Relaxed structures from a DFT study of these cases:
- a 2-atom Re cluster on α-cristobalite SiO2(101) with 4.9 single silanols per nm²
- a single Re adatom on α-cristobalite SiO2(101) with 4.9 single silanols per nm²
- a 3-atom Re cluster on α-cristobalite SiO2(101) with 4.9 single silanols per nm²
- a 4-atom Re cluster on α-cristobalite SiO2(101) with 4.9 single silanols per nm²
- a 5-atom Re cluster on α-cristobalite SiO2(101) with 4.9 single silanols per nm²
- a 6-atom Re cluster on α-cristobalite SiO2(101) with 4.9 single silanols per nm²

They can include metastable forms and reference structures, such as a clean host or a free molecule. Learned potentials proposed many of the starting structures, and made any amorphous part.

A slab (H16O64Re4Si32), relaxed in rev-vdW-DF2 with the first 40 atoms held:
116
Lattice="12.8567 0 0 -2.0524 12.6918 0 0 0 26.8" pbc="T T F"
H 7.08 2.814 2
H 3.353 5.987 2
H -0.375 9.16 2
H 8.755 12.333 2
H 1.73 0.184 2.474
H 10.859 3.357 2.474
H 7.132 6.53 2.474
H 3.405 9.703 2.474
O 5.86 1.102 3.332
O 2.133 4.275 3.332
O 11.262 7.448 3.332
O 7.535 10.621 3.332
Si 6.589 2.542 3.355
Si 2.862 5.715 3.355
Si -0.866 8.888 3.355
Si 8.264 12.061 3.355
Si 2.254 0.294 3.843
O 9.267 0.518 3.774
Si 11.383 3.467 3.843
O 5.539 3.691 3.774
Si 7.656 6.64 3.843
O 1.812 6.864 3.774
Si 3.929 9.813 3.843
O 10.941 10.037 3.774
O 0 2.816 3.898
O 9.129 5.989 3.898
O 5.402 9.162 3.898
O 1.675 12.335 3.898
Si 5.232 0.017 4.345
O 2.383 1.84 4.29
Si 1.505 3.19 4.345
O 11.512 5.013 4.29
Si 10.634 6.363 4.345
O 7.785 8.186 4.29
Si 6.907 9.536 4.345
O 4.058 11.359 4.29
O 7.806 2.578 4.414
O 4.078 5.75 4.414
O 0.351 8.923 4.414
O 9.48 12.096 4.414
Si 9.107 1.714 4.873
O 10.413 2.681 4.891
Si 5.375 4.886 4.869
O 6.689 5.845 4.893
Si 1.657 8.064 4.859
O 2.963 9.024 4.891
Si 10.779 11.233 4.876
O -0.769 12.193 4.889
O 5.272 0.658 5.835
O 1.492 3.843 5.843
O 10.659 6.988 5.848
O 6.916 10.216 5.82
O 8.923 1.13 6.378
O 5.139 4.3 6.367
O 1.502 7.439 6.354
O 10.571 10.636 6.376
Si 4.615 0.425 7.301
O 0.159 2.1 7.303
Si 0.899 3.544 7.323
O 9.227 5.315 7.323
Si 9.995 6.745 7.303
O 5.626 8.491 7.307
Si 6.303 9.979 7.299
O 1.739 11.719 7.3
O 3.599 1.655 7.612
O -0.186 4.707 7.745
O 8.972 7.95 7.655
O 5.225 11.124 7.679
Si 9.447 1.304 7.915
Si 5.696 4.447 7.891
Si 2.079 7.724 7.851
Si -1.711 10.798 7.901
O 7.162 3.754 8.016
O -0.245 10.126 8.041
O 10.925 0.666 8.11
O 3.54 7.06 8.096
O 2.2 9.287 8.184
O 9.585 2.878 8.325
O 5.917 6.016 8.278
O -1.576 12.362 8.312
O 5.783 0.455 8.431
Si 12.47 1.042 8.433
O 2.08 3.644 8.431
Si 8.672 4.216 8.389
O 11.179 6.768 8.435
Si 5.094 7.404 8.39
O 7.522 10.062 8.374
Si 1.274 10.617 8.418
Si 3.376 2.731 8.818
Si -0.321 5.957 8.753
O 0.992 6.931 8.812
Si 8.774 9.12 8.779
Si 5.041 12.267 8.849
O 8.403 0.541 8.89
O 4.68 3.705 8.913
O 10.123 10.008 8.905
O -0.243 1.706 9.918
O 8.798 4.944 9.861
O 5.421 8.065 9.899
O 1.48 11.226 9.903
H 6.386 8.215 10.107
O 2.991 1.965 10.21
O 8.275 8.43 10.193
H 0.661 1.741 10.289
O 4.884 11.621 10.328
H 3.363 1.074 10.36
O -0.268 5.596 10.381
H 8.756 7.649 10.516
H 8.434 4.464 10.621
H 4.032 11.203 10.56
H 1.598 10.479 10.663
H -0.756 4.881 10.819
Re 1.533 6.745 11.167
Re 3.972 7.773 11.576
Re 1.996 8.752 12.141
Re 3.243 5.73 12.224

A slab (H16O64Re4Si32, net moment 2 μB), relaxed in PBEsol with the first 40 atoms held:
116
Lattice="12.8567 0 0 -2.0524 12.6918 0 0 0 26.8" pbc="T T F"
H 7.08 2.814 2
H 3.353 5.987 2
H -0.375 9.16 2
H 8.755 12.333 2
H 1.73 0.184 2.474
H 10.859 3.357 2.474
H 7.132 6.53 2.474
H 3.405 9.703 2.474
O 5.86 1.102 3.332
O 2.133 4.275 3.332
O 11.262 7.448 3.332
O 7.535 10.621 3.332
Si 6.589 2.542 3.355
Si 2.862 5.715 3.355
Si -0.866 8.888 3.355
Si 8.264 12.061 3.355
Si 2.254 0.294 3.843
O 9.267 0.518 3.774
Si 11.383 3.467 3.843
O 5.539 3.691 3.774
Si 7.656 6.64 3.843
O 1.812 6.864 3.774
Si 3.929 9.813 3.843
O 10.941 10.037 3.774
O 0 2.816 3.898
O 9.129 5.989 3.898
O 5.402 9.162 3.898
O 1.675 12.335 3.898
Si 5.232 0.017 4.345
O 2.383 1.84 4.29
Si 1.505 3.19 4.345
O 11.512 5.013 4.29
Si 10.634 6.363 4.345
O 7.785 8.186 4.29
Si 6.907 9.536 4.345
O 4.058 11.359 4.29
O 7.806 2.578 4.414
O 4.078 5.75 4.414
O 0.351 8.923 4.414
O 9.48 12.096 4.414
Si 5.386 4.9 4.843
Si 9.103 1.716 4.873
O 10.418 2.666 4.882
O 6.691 5.853 4.881
Si 1.642 8.06 4.864
O 2.954 9.014 4.878
Si 10.779 11.233 4.879
O -0.769 12.193 4.881
O 10.718 7.037 5.808
O 7.032 10.17 5.831
O 5.182 0.625 5.868
O 1.548 3.771 5.865
O 1.368 7.46 6.344
O 8.853 1.183 6.386
O 5.229 4.333 6.354
O 10.588 10.681 6.4
O 5.348 8.603 7.078
O 9.448 5.21 7.194
Si 6.29 9.91 7.242
Si 0.913 3.521 7.333
Si 10.096 6.695 7.251
Si 4.637 0.38 7.38
O 0.174 2.078 7.368
O 1.726 11.696 7.411
O 8.963 7.807 7.584
O 5.367 11.191 7.553
O -0.12 4.72 7.67
Si 5.829 4.72 7.812
Si 9.392 1.314 7.921
O 3.7 1.635 7.877
O 3.405 6.969 7.933
Si 1.926 7.629 7.863
O 10.871 0.669 8.006
Si 11.032 10.795 7.969
O 7.261 4.041 8.074
O 5.899 6.3 8.103
Si 4.878 7.57 8.246
O 2.06 9.197 8.246
O -0.339 10.193 8.197
O 5.848 0.39 8.449
O 9.544 2.856 8.398
Si 8.829 4.308 8.407
O 11.252 6.807 8.379
O 7.378 9.733 8.448
Si 12.377 1.054 8.467
O 2.092 3.588 8.471
Si 1.213 10.565 8.483
O -1.74 12.334 8.474
Si 3.504 2.911 8.834
O 4.746 3.987 8.818
Si -0.343 5.869 8.812
Si 8.722 8.895 8.76
Si 5.101 12.185 8.809
O 8.409 0.517 8.938
O 0.968 6.818 8.896
O 9.979 9.917 8.867
O 4.967 8.4 9.642
O 9.161 5.109 9.793
O 12.512 1.69 9.959
O 1.409 11.107 10.002
H 12.265 2.623 10.096
H 9.044 7.157 10.09
H 4.935 10.357 10.09
O -0.701 5.147 10.23
O 8.48 7.974 10.156
O 4.773 11.328 10.151
H 2.331 11.175 10.316
H 11.183 5.117 10.376
O 3.686 2.734 10.484
H 4.915 7.799 10.505
H 8.45 4.956 10.604
Re 5.15 4.473 11.015
H 3.017 2.346 11.072
Re 6.857 6.618 11.309
Re 7.05 4.577 12.26
Re 4.818 6.346 12.25

A slab (H16O64Re4Si32, net moment 2 μB), relaxed in rev-vdW-DF2 with the first 40 atoms held:
116
Lattice="12.8567 0 0 -2.0524 12.6918 0 0 0 26.8" pbc="T T F"
H 7.08 2.814 2
H 3.353 5.987 2
H -0.375 9.16 2
H 8.755 12.333 2
H 1.73 0.184 2.474
H 10.859 3.357 2.474
H 7.132 6.53 2.474
H 3.405 9.703 2.474
O 5.86 1.102 3.332
O 2.133 4.275 3.332
O 11.262 7.448 3.332
O 7.535 10.621 3.332
Si 6.589 2.542 3.355
Si 2.862 5.715 3.355
Si -0.866 8.888 3.355
Si 8.264 12.061 3.355
Si 2.254 0.294 3.843
O 9.267 0.518 3.774
Si 11.383 3.467 3.843
O 5.539 3.691 3.774
Si 7.656 6.64 3.843
O 1.812 6.864 3.774
Si 3.929 9.813 3.843
O 10.941 10.037 3.774
O 0 2.816 3.898
O 9.129 5.989 3.898
O 5.402 9.162 3.898
O 1.675 12.335 3.898
Si 5.232 0.017 4.345
O 2.383 1.84 4.29
Si 1.505 3.19 4.345
O 11.512 5.013 4.29
Si 10.634 6.363 4.345
O 7.785 8.186 4.29
Si 6.907 9.536 4.345
O 4.058 11.359 4.29
O 7.806 2.578 4.414
O 4.078 5.75 4.414
O 0.351 8.923 4.414
O 9.48 12.096 4.414
Si 5.381 4.895 4.849
Si 9.102 1.713 4.878
O 10.419 2.666 4.892
O 6.692 5.848 4.891
Si 1.643 8.059 4.865
O 2.957 9.015 4.889
Si 10.778 11.23 4.884
O -0.767 12.192 4.892
O 10.723 7.015 5.828
O 7.016 10.182 5.833
O 5.194 0.641 5.863
O 1.554 3.79 5.86
O 5.184 4.3 6.346
O 1.368 7.445 6.34
O 8.848 1.159 6.387
O 10.576 10.66 6.398
O 5.419 8.535 7.089
O 9.43 5.187 7.2
O 0.198 2.044 7.324
Si 0.916 3.501 7.321
Si 10.094 6.669 7.275
Si 6.298 9.89 7.255
Si 4.64 0.369 7.369
O 1.769 11.656 7.378
O 8.972 7.794 7.615
O 5.318 11.128 7.594
O -0.139 4.68 7.68
Si 5.817 4.628 7.805
Si 1.958 7.604 7.849
Si 9.414 1.279 7.916
O 3.653 1.588 7.861
O 3.432 6.918 7.895
O 10.896 0.625 7.977
O 7.247 3.914 7.999
Si 11.06 10.766 7.959
O 5.922 6.204 8.132
O -0.307 10.144 8.14
Si 4.916 7.492 8.238
O 2.115 9.171 8.244
O 5.853 0.404 8.443
Si 12.405 1.023 8.436
O 9.571 2.823 8.401
Si 8.797 4.251 8.384
O 11.238 6.745 8.435
O 2.089 3.579 8.467
O 7.404 9.757 8.453
Si 1.241 10.531 8.453
O -1.69 12.311 8.457
Si 3.479 2.857 8.839
O 4.751 3.901 8.836
Si -0.319 5.834 8.819
Si 8.736 8.897 8.788
Si 5.09 12.176 8.821
O 8.432 0.471 8.931
O 0.979 6.809 8.875
O 10.013 9.903 8.881
O 4.982 8.314 9.644
O 9.004 5.083 9.769
O 12.534 1.679 9.925
O 1.389 11.094 9.975
H 12.231 2.594 10.068
H 8.998 7.173 10.145
O -0.534 5.029 10.228
O 8.48 8.013 10.196
H 4.949 10.413 10.198
O 4.741 11.371 10.196
H 2.294 11.173 10.329
O 3.621 2.635 10.488
H 4.831 7.746 10.498
H 8.381 4.86 10.569
H 11.703 5.389 10.88
H 2.91 2.276 11.043
Re 5.088 4.41 11.092
Re 6.757 6.586 11.471
Re 4.674 6.282 12.329
Re 6.959 4.522 12.397

A slab (H16O64Re5Si32, net moment 3 μB), relaxed in r2SCAN+rVV10 with the first 40 atoms held:
117
Lattice="12.8567 0 0 -2.0524 12.6918 0 0 0 26.8" pbc="T T F"
H 7.08 2.814 2
H 3.353 5.987 2
H -0.375 9.16 2
H 8.755 12.333 2
H 1.73 0.184 2.474
H 10.859 3.357 2.474
H 7.132 6.53 2.474
H 3.405 9.703 2.474
O 5.86 1.102 3.332
O 2.133 4.275 3.332
O 11.262 7.448 3.332
O 7.535 10.621 3.332
Si 6.589 2.542 3.355
Si 2.862 5.715 3.355
Si -0.866 8.888 3.355
Si 8.264 12.061 3.355
Si 2.254 0.294 3.843
O 9.267 0.518 3.774
Si 11.383 3.467 3.843
O 5.539 3.691 3.774
Si 7.656 6.64 3.843
O 1.812 6.864 3.774
Si 3.929 9.813 3.843
O 10.941 10.037 3.774
O 0 2.816 3.898
O 9.129 5.989 3.898
O 5.402 9.162 3.898
O 1.675 12.335 3.898
Si 5.232 0.017 4.345
O 2.383 1.84 4.29
Si 1.505 3.19 4.345
O 11.512 5.013 4.29
Si 10.634 6.363 4.345
O 7.785 8.186 4.29
Si 6.907 9.536 4.345
O 4.058 11.359 4.29
O 7.806 2.578 4.414
O 4.078 5.75 4.414
O 0.351 8.923 4.414
O 9.48 12.096 4.414
Si 9.113 1.721 4.837
Si 10.778 11.235 4.844
O 10.405 2.686 4.862
Si 5.37 4.891 4.851
O 6.681 5.839 4.865
Si 1.65 8.062 4.852
O 2.951 9.023 4.864
O -0.776 12.191 4.866
O 5.264 0.631 5.842
O 1.526 3.865 5.808
O 10.682 6.988 5.834
O 6.884 10.167 5.841
O 8.998 1.083 6.309
O 5.124 4.318 6.341
O 1.46 7.473 6.339
O 10.575 10.62 6.323
Si 4.651 0.384 7.312
O 0.266 2.166 7.31
Si 0.951 3.632 7.292
O 9.175 5.435 7.309
Si 10.075 6.781 7.311
O 5.6 8.448 7.333
Si 6.33 9.888 7.334
O 1.829 11.658 7.321
O 3.639 1.581 7.682
O -0.112 4.767 7.683
O 9.09 8.012 7.655
Si 9.574 1.369 7.797
Si 5.713 4.46 7.841
Si -1.687 10.813 7.813
O 5.278 11.037 7.802
O 7.18 3.787 7.877
Si 2.001 7.636 7.858
O 11.045 0.742 8.007
O 9.631 2.962 8.024
O 3.477 6.994 7.995
O -0.24 10.113 7.954
O -1.475 12.381 8.125
Si 8.678 4.231 8.244
O 2.159 9.2 8.249
Si 12.59 1.04 8.323
O 2.176 3.681 8.339
O 5.876 6.008 8.273
Si 1.271 10.54 8.345
O 5.845 0.392 8.414
O 11.221 6.717 8.436
Si 4.996 7.366 8.386
O 7.548 9.966 8.392
O 8.516 0.571 8.721
Si 3.419 2.76 8.776
O 0.963 6.901 8.839
Si 8.877 9.139 8.79
Si 5.16 12.318 8.773
O 4.751 3.665 8.867
Si -0.3 5.881 8.866
O 10.143 10.14 8.861
O 8.744 4.705 9.832
O 1.391 11.215 9.824
O 0.038 1.531 9.881
O 5.04 7.971 9.889
H 0.966 1.709 10.136
H 8.789 5.642 10.066
O 2.941 2.128 10.2
O 8.652 8.359 10.202
O -0.397 5.277 10.336
H 5.884 7.988 10.349
O 5.244 12.015 10.389
H 11.91 4.505 10.622
H 1.073 10.707 10.575
H 3.542 1.574 10.703
H 4.527 11.622 10.894
H 8.844 8.835 11.015
Re 8.962 0.823 11.258
Re 9.427 3.123 11.322
Re 11.328 1.684 11.398
Re 10.016 0.569 13.27
Re 10.437 2.83 13.381

A slab (H16O64Re5Si32, net moment 3 μB), relaxed in r2SCAN+rVV10 with the first 40 atoms held:
117
Lattice="12.8567 0 0 -2.0524 12.6918 0 0 0 26.8" pbc="T T F"
H 7.08 2.814 2
H 3.353 5.987 2
H -0.375 9.16 2
H 8.755 12.333 2
H 1.73 0.184 2.474
H 10.859 3.357 2.474
H 7.132 6.53 2.474
H 3.405 9.703 2.474
O 5.86 1.102 3.332
O 2.133 4.275 3.332
O 11.262 7.448 3.332
O 7.535 10.621 3.332
Si 6.589 2.542 3.355
Si 2.862 5.715 3.355
Si -0.866 8.888 3.355
Si 8.264 12.061 3.355
Si 2.254 0.294 3.843
O 9.267 0.518 3.774
Si 11.383 3.467 3.843
O 5.539 3.691 3.774
Si 7.656 6.64 3.843
O 1.812 6.864 3.774
Si 3.929 9.813 3.843
O 10.941 10.037 3.774
O 0 2.816 3.898
O 9.129 5.989 3.898
O 5.402 9.162 3.898
O 1.675 12.335 3.898
Si 5.232 0.017 4.345
O 2.383 1.84 4.29
Si 1.505 3.19 4.345
O 11.512 5.013 4.29
Si 10.634 6.363 4.345
O 7.785 8.186 4.29
Si 6.907 9.536 4.345
O 4.058 11.359 4.29
O 7.806 2.578 4.414
O 4.078 5.75 4.414
O 0.351 8.923 4.414
O 9.48 12.096 4.414
Si 5.375 4.89 4.848
Si 1.648 8.062 4.846
Si 10.787 11.243 4.836
Si 9.098 1.718 4.852
O 10.407 2.668 4.865
O 6.679 5.847 4.864
O 2.952 9.018 4.866
O -0.774 12.202 4.86
O 5.242 0.67 5.819
O 1.601 3.829 5.819
O 6.939 10.138 5.85
O 10.613 6.967 5.856
O 8.859 1.147 6.344
O 5.159 4.3 6.33
O 1.435 7.462 6.33
O 10.655 10.629 6.314
O 0.014 2.286 7.21
Si 4.661 0.449 7.303
Si 0.938 3.613 7.264
O 5.53 8.479 7.312
Si 6.31 9.893 7.315
O 1.912 11.679 7.348
O 9.248 5.324 7.381
Si 10.052 6.726 7.354
O -0.033 4.865 7.558
O 3.604 1.596 7.68
O 5.3 11.097 7.674
Si 5.69 4.46 7.849
Si 2.007 7.641 7.831
O 9.05 7.925 7.795
Si -1.653 10.956 7.804
O 10.898 0.657 7.924
Si 9.42 1.3 7.854
O 7.157 3.794 7.981
O 3.458 6.952 7.971
O -0.203 10.284 8.033
O -1.55 12.552 8.005
Si 12.402 1.129 8.226
O 5.858 6.023 8.246
O 2.186 9.207 8.178
O 9.547 2.851 8.294
Si 4.976 7.368 8.345
O 5.88 0.495 8.357
O 2.04 3.517 8.431
Si 8.665 4.206 8.394
O 11.26 6.751 8.427
O 7.475 9.882 8.447
Si 1.344 10.563 8.351
O 10.107 10.223 8.731
O 4.646 3.74 8.834
Si -0.258 5.913 8.76
Si 8.883 9.182 8.788
Si 5.078 12.266 8.779
O 8.454 0.494 8.866
Si 3.392 2.707 8.861
O 0.986 6.941 8.868
O 12.492 1.787 9.754
O 5.107 8.043 9.823
H -0.305 2.75 9.881
O 8.765 4.857 9.878
O 1.53 11.047 9.925
O -0.405 4.988 10.092
H 2.429 11.25 10.239
O 4.627 11.626 10.206
O 3.313 2.102 10.332
O 9.034 8.841 10.39
H 8.676 4.276 10.636
H 4.765 7.547 10.57
H 2.627 1.46 10.655
H 5.227 11.025 10.655
H 8.424 8.293 10.888
H -0.458 5.391 10.962
Re 10.413 10.638 11.285
Re -0.216 11.519 11.265
Re 0.032 0.384 11.403
Re 10.031 11.631 13.298
Re -0.661 12.453 13.344

A slab (H16O64Re5Si32, net moment 3 μB), relaxed in r2SCAN+rVV10 with the first 40 atoms held:
117
Lattice="12.8567 0 0 -2.0524 12.6918 0 0 0 26.8" pbc="T T F"
H 7.08 2.814 2
H 3.353 5.987 2
H -0.375 9.16 2
H 8.755 12.333 2
H 1.73 0.184 2.474
H 10.859 3.357 2.474
H 7.132 6.53 2.474
H 3.405 9.703 2.474
O 5.86 1.102 3.332
O 2.133 4.275 3.332
O 11.262 7.448 3.332
O 7.535 10.621 3.332
Si 6.589 2.542 3.355
Si 2.862 5.715 3.355
Si -0.866 8.888 3.355
Si 8.264 12.061 3.355
Si 2.254 0.294 3.843
O 9.267 0.518 3.774
Si 11.383 3.467 3.843
O 5.539 3.691 3.774
Si 7.656 6.64 3.843
O 1.812 6.864 3.774
Si 3.929 9.813 3.843
O 10.941 10.037 3.774
O 0 2.816 3.898
O 9.129 5.989 3.898
O 5.402 9.162 3.898
O 1.675 12.335 3.898
Si 5.232 0.017 4.345
O 2.383 1.84 4.29
Si 1.505 3.19 4.345
O 11.512 5.013 4.29
Si 10.634 6.363 4.345
O 7.785 8.186 4.29
Si 6.907 9.536 4.345
O 4.058 11.359 4.29
O 7.806 2.578 4.414
O 4.078 5.75 4.414
O 0.351 8.923 4.414
O 9.48 12.096 4.414
Si 9.113 1.721 4.836
Si 10.777 11.236 4.844
O 10.405 2.686 4.861
Si 5.37 4.89 4.853
O 6.681 5.839 4.865
Si 1.65 8.062 4.852
O 2.951 9.023 4.864
O -0.776 12.191 4.865
O 5.263 0.632 5.842
O 1.526 3.878 5.801
O 10.68 6.982 5.838
O 6.882 10.164 5.843
O 8.999 1.08 6.306
O 5.132 4.309 6.343
O 1.459 7.477 6.341
O 10.57 10.621 6.322
Si 4.654 0.382 7.313
O 0.272 2.163 7.285
Si 0.946 3.634 7.28
O 9.155 5.441 7.318
Si 10.065 6.78 7.312
O 5.591 8.451 7.341
Si 6.328 9.887 7.337
O 1.837 11.652 7.324
O 3.635 1.573 7.684
O -0.124 4.76 7.681
O 9.095 8.023 7.652
Si 9.576 1.376 7.792
Si 5.708 4.455 7.849
Si -1.688 10.818 7.809
O 5.281 11.04 7.807
O 7.172 3.779 7.914
Si 1.992 7.637 7.863
O -0.243 10.116 7.949
O 11.048 0.753 8.004
O 9.631 2.97 8.008
O 3.468 6.995 8.007
O -1.473 12.385 8.123
Si 12.596 1.048 8.311
O 2.17 3.686 8.328
Si 8.673 4.232 8.257
O 5.863 6.005 8.273
O 2.149 9.198 8.267
Si 1.266 10.542 8.348
O 5.847 0.396 8.416
O 11.202 6.701 8.447
Si 4.989 7.364 8.391
O 7.544 9.965 8.397
O 8.517 0.582 8.718
Si 3.406 2.759 8.768
O 0.95 6.897 8.836
Si 8.879 9.146 8.79
Si 5.165 12.326 8.772
O 4.738 3.661 8.871
Si -0.309 5.873 8.864
O 10.143 10.151 8.862
O 8.734 4.721 9.844
O 1.377 11.226 9.825
O 0.052 1.558 9.859
O 5.041 7.961 9.896
H 0.984 1.738 10.108
H 9.021 5.621 10.051
O 2.903 2.124 10.185
O 8.67 8.368 10.205
O -0.406 5.267 10.334
H 5.883 7.952 10.36
O 5.256 12.03 10.391
H 11.901 4.492 10.62
H 1.049 10.725 10.575
H 3.471 1.521 10.67
H 4.546 11.636 10.904
H 8.867 8.848 11.015
Re 8.974 0.817 11.253
Re 9.464 3.132 11.312
Re 11.337 1.675 11.381
Re 10.044 0.533 13.239
Re 10.497 2.8 13.373

A slab (H16O64Re5Si32, net moment 1 μB), relaxed in r2SCAN+rVV10 with the first 40 atoms held:
117
Lattice="12.8567 0 0 -2.0524 12.6918 0 0 0 26.8" pbc="T T F"
H 7.08 2.814 2
H 3.353 5.987 2
H -0.375 9.16 2
H 8.755 12.333 2
H 1.73 0.184 2.474
H 10.859 3.357 2.474
H 7.132 6.53 2.474
H 3.405 9.703 2.474
O 5.86 1.102 3.332
O 2.133 4.275 3.332
O 11.262 7.448 3.332
O 7.535 10.621 3.332
Si 6.589 2.542 3.355
Si 2.862 5.715 3.355
Si -0.866 8.888 3.355
Si 8.264 12.061 3.355
Si 2.254 0.294 3.843
O 9.267 0.518 3.774
Si 11.383 3.467 3.843
O 5.539 3.691 3.774
Si 7.656 6.64 3.843
O 1.812 6.864 3.774
Si 3.929 9.813 3.843
O 10.941 10.037 3.774
O 0 2.816 3.898
O 9.129 5.989 3.898
O 5.402 9.162 3.898
O 1.675 12.335 3.898
Si 5.232 0.017 4.345
O 2.383 1.84 4.29
Si 1.505 3.19 4.345
O 11.512 5.013 4.29
Si 10.634 6.363 4.345
O 7.785 8.186 4.29
Si 6.907 9.536 4.345
O 4.058 11.359 4.29
O 7.806 2.578 4.414
O 4.078 5.75 4.414
O 0.351 8.923 4.414
O 9.48 12.096 4.414
Si 5.375 4.895 4.84
Si 9.1 1.716 4.853
O 10.407 2.67 4.867
O 6.685 5.838 4.867
Si 1.647 8.065 4.855
O 2.953 9.016 4.863
Si 10.781 11.24 4.851
O -0.775 12.199 4.862
O 5.272 0.656 5.826
O 1.552 3.794 5.843
O 10.621 6.973 5.846
O 6.995 10.185 5.816
O 8.867 1.143 6.346
O 5.144 4.301 6.323
O 1.418 7.501 6.351
O 10.617 10.673 6.35
O 5.573 8.474 7.161
O 1.857 11.576 7.2
Si 4.656 0.314 7.269
O 0.066 2.142 7.253
Si 0.899 3.526 7.288
Si 10.075 6.736 7.348
Si 6.356 9.883 7.264
O 9.362 5.278 7.405
O 5.307 11.071 7.59
O 3.579 1.467 7.656
O -0.074 4.746 7.66
Si 5.72 4.534 7.812
O 9.028 7.881 7.777
Si 9.389 1.265 7.872
O 7.173 3.852 7.944
O 3.484 7.033 7.921
Si 2.002 7.651 7.857
Si -1.741 10.865 7.88
O 10.864 0.621 7.995
O -0.26 10.26 8.09
O 5.851 6.087 8.18
Si 12.375 1.073 8.334
O 9.525 2.816 8.321
Si 4.996 7.472 8.304
O 2.108 9.2 8.306
O -1.633 12.431 8.29
O 5.814 0.36 8.391
O 2.068 3.449 8.418
Si 8.683 4.187 8.376
O 11.307 6.788 8.393
O 7.495 9.884 8.404
Si 1.29 10.586 8.363
Si 3.433 2.664 8.708
O 4.7 3.68 8.771
Si -0.273 5.887 8.797
O 10.078 10.102 8.829
Si 5.065 12.157 8.76
O 8.383 0.472 8.855
O 1.033 6.837 8.863
Si 8.827 9.076 8.873
O 5.132 8.243 9.721
O 12.505 1.833 9.775
O 1.501 11.325 9.803
O 8.613 4.756 9.919
O -0.602 5.188 10.225
H 5.013 10.486 10.229
H 2.388 11.241 10.181
O 4.71 11.402 10.153
O 3.524 2.1 10.263
H -0.307 4.278 10.339
H 9.416 5.092 10.336
O 8.742 8.589 10.391
H 3.422 1.161 10.465
H 12.287 1.336 10.567
H 8.36 7.772 10.759
Re 4.656 3.844 11.262
Re 5.231 7.059 11.291
Re 6.893 5.512 11.447
Re 3.434 5.633 11.675
H 8.378 6.305 11.828
Re 5.533 4.917 13.138

A slab (H16O64Re5Si32, net moment 3 μB), relaxed in PBEsol with the first 40 atoms held:
117
Lattice="12.8567 0 0 -2.0524 12.6918 0 0 0 26.8" pbc="T T F"
H 7.08 2.814 2
H 3.353 5.987 2
H -0.375 9.16 2
H 8.755 12.333 2
H 1.73 0.184 2.474
H 10.859 3.357 2.474
H 7.132 6.53 2.474
H 3.405 9.703 2.474
O 5.86 1.102 3.332
O 2.133 4.275 3.332
O 11.262 7.448 3.332
O 7.535 10.621 3.332
Si 6.589 2.542 3.355
Si 2.862 5.715 3.355
Si -0.866 8.888 3.355
Si 8.264 12.061 3.355
Si 2.254 0.294 3.843
O 9.267 0.518 3.774
Si 11.383 3.467 3.843
O 5.539 3.691 3.774
Si 7.656 6.64 3.843
O 1.812 6.864 3.774
Si 3.929 9.813 3.843
O 10.941 10.037 3.774
O 0 2.816 3.898
O 9.129 5.989 3.898
O 5.402 9.162 3.898
O 1.675 12.335 3.898
Si 5.232 0.017 4.345
O 2.383 1.84 4.29
Si 1.505 3.19 4.345
O 11.512 5.013 4.29
Si 10.634 6.363 4.345
O 7.785 8.186 4.29
Si 6.907 9.536 4.345
O 4.058 11.359 4.29
O 7.806 2.578 4.414
O 4.078 5.75 4.414
O 0.351 8.923 4.414
O 9.48 12.096 4.414
Si 10.79 11.242 4.85
Si 9.102 1.716 4.868
O 10.412 2.672 4.881
Si 5.377 4.889 4.862
O 6.685 5.848 4.881
Si 1.651 8.062 4.859
O 2.959 9.02 4.883
O -0.767 12.203 4.877
O 5.241 0.685 5.82
O 1.609 3.812 5.833
O 10.605 6.952 5.875
O 6.943 10.131 5.862
O 10.661 10.639 6.342
O 8.873 1.148 6.374
O 5.154 4.314 6.356
O 1.432 7.477 6.357
Si 4.662 0.467 7.313
O -0.031 2.311 7.258
Si 0.935 3.614 7.283
Si 6.321 9.895 7.339
O 9.228 5.338 7.448
Si 10.057 6.73 7.39
O 5.537 8.478 7.361
O 1.938 11.68 7.363
O -0.014 4.9 7.54
O 3.589 1.604 7.698
O 5.298 11.101 7.688
O 9.075 7.953 7.84
Si -1.631 10.995 7.831
Si 9.418 1.302 7.902
Si 5.677 4.465 7.887
Si 2.007 7.651 7.866
O 10.897 0.649 8.005
O 7.144 3.783 8.018
O 3.458 6.946 8.003
O -1.512 12.599 8.003
O -0.187 10.294 8.057
O 2.204 9.216 8.234
Si 12.402 1.147 8.303
O 5.866 6.026 8.313
O 5.893 0.543 8.362
O 9.543 2.856 8.35
Si 4.973 7.372 8.401
Si 1.362 10.583 8.393
O 2.026 3.522 8.468
Si 8.647 4.209 8.46
O 11.266 6.75 8.472
O 7.482 9.905 8.485
Si -0.243 5.906 8.78
Si 8.902 9.217 8.831
O 10.121 10.277 8.775
Si 5.06 12.271 8.794
O 8.447 0.489 8.92
Si 3.379 2.701 8.906
O 4.632 3.746 8.88
O 0.99 6.953 8.922
O 12.495 1.858 9.82
H -0.256 2.837 9.922
O 5.085 8.056 9.888
O 8.732 4.842 9.96
O 1.575 11.094 9.965
O -0.378 4.932 10.093
H 2.499 11.329 10.236
O 4.535 11.613 10.205
O 3.296 2.093 10.38
O 9.069 8.917 10.45
H 4.747 7.531 10.631
H 5.042 10.868 10.569
H 2.589 1.435 10.706
H 8.627 4.23 10.705
H -0.415 5.319 10.981
H 8.462 8.374 10.976
Re 10.442 10.727 11.256
Re -0.155 11.592 11.259
Re 0.086 0.448 11.394
Re 10.09 11.688 13.287
Re -0.602 12.493 13.339
